Simulation summary

transition-state theory on RPBE with PBEsol's prefactor gives a single Ir adatom at a B step (with a triangular microfacet) of Pt(111) (remark: the same calculation in r2SCAN+rVV10 missed its lab check on barriers; functionals disagree on its spin; the prefactor is assumed, and may be tenfold off) a rate per path of descending the step by exchange (25 °C) of 51000 s⁻¹, a rate per path of descending the step by exchange (100 °C) of 1.8e+06 s⁻¹, a rate per path of descending the step by exchange (250 °C) of 1e+08 s⁻¹ and a rate per path of descending the step by exchange (400 °C) of 9.7e+08 s⁻¹.
transition-state theory on r2SCAN+rVV10 predicts that a single Zr adatom at a close-packed step of Ag(100) (remark: this method missed its lab check on barriers; the adatom is metastable, as it's lower once it enters or rearranges the surface; functionals disagree on its spin; the prefactor is assumed, and may be tenfold off) has a rate per path of descending the step by exchange (25 °C) of 8.4e+08 s⁻¹, a rate per path of descending the step by exchange (100 °C) of 4.3e+09 s⁻¹, a rate per path of descending the step by exchange (250 °C) of 2.8e+10 s⁻¹ and a rate per path of descending the step by exchange (400 °C) of 7.8e+10 s⁻¹.
transition-state theory on RPBE predicts that a single Ir adatom at a close-packed step of Ni(100) (remark: the same calculation in r2SCAN+rVV10 missed its lab check on barriers; the adatom is metastable, as it's lower once it enters or rearranges the surface; the prefactor is assumed, and may be tenfold off) has a rate per path of descending the step by exchange (25 °C) of 2.5 s⁻¹, a rate per path of descending the step by exchange (100 °C) of 650 s⁻¹, a rate per path of descending the step by exchange (250 °C) of 360000 s⁻¹ and a rate per path of descending the step by exchange (400 °C) of 1.2e+07 s⁻¹.
transition-state theory on RPBE with PBEsol's prefactor predicts that a single Al adatom at a close-packed step of Nb(110) (remark: the same calculation in r2SCAN+rVV10 missed its lab check on barriers; the slab's magnetism may be an artefact; the prefactor is assumed, and may be tenfold off) has a rate per path of descending the step by exchange (25 °C) of 1e+06 s⁻¹, a rate per path of descending the step by exchange (100 °C) of 2.1e+07 s⁻¹, a rate per path of descending the step by exchange (250 °C) of 6.4e+08 s⁻¹ and a rate per path of descending the step by exchange (400 °C) of 4.3e+09 s⁻¹.
transition-state theory on RPBE with PBEsol's prefactor predicts that a single Zr adatom at a close-packed step of Ta(110) (remark: the same calculation in r2SCAN+rVV10 missed its lab check on barriers; the prefactor is assumed, and may be tenfold off) has a rate per path of descending the step by exchange (25 °C) of 810 s⁻¹, a rate per path of descending the step by exchange (100 °C) of 60000 s⁻¹, a rate per path of descending the step by exchange (250 °C) of 8.2e+06 s⁻¹ and a rate per path of descending the step by exchange (400 °C) of 1.3e+08 s⁻¹.
transition-state theory on r2SCAN+rVV10 with PBEsol's prefactor predicts that a single Mo adatom at a close-packed step of V(110) (remark: this method missed its lab check on barriers; the adatom is metastable, as it's lower once it enters or rearranges the surface; the prefactor is assumed, and may be tenfold off; only a scale, as the barrier is under 3 kT) has a rate per path of descending the step by exchange (400 °C) of 1.3e+11 s⁻¹.
transition-state theory on r2SCAN+rVV10 gives a single Mo adatom at an A step (with a square microfacet) of Os(0001) (remark: this method missed its lab check on barriers; the prefactor is assumed, and may be tenfold off) a rate per path of descending the step by exchange (25 °C) of 1e-05 s⁻¹, a rate per path of descending the step by exchange (100 °C) of 0.034 s⁻¹, a rate per path of descending the step by exchange (250 °C) of 340 s⁻¹ and a rate per path of descending the step by exchange (400 °C) of 57000 s⁻¹.
transition-state theory on PBEsol with r2SCAN+rVV10's prefactor predicts that a lone aluminum adatom at a B step on Al(111) whose edge has germanium in every second site (remark: the same calculation in r2SCAN+rVV10 missed its lab check on barriers; the adatom is metastable, as it's lower once it enters or rearranges the surface; the added element's arrangement is assumed; the prefactor is assumed, and may be tenfold off; only a scale, as the barrier is under 3 kT) has a rate per path of descending the step by exchange (25 °C) of 3.4e+12 s⁻¹, a rate per path of descending the step by exchange (100 °C) of 3.5e+12 s⁻¹, a rate per path of descending the step by exchange (250 °C) of 3.7e+12 s⁻¹ and a rate per path of descending the step by exchange (400 °C) of 3.8e+12 s⁻¹.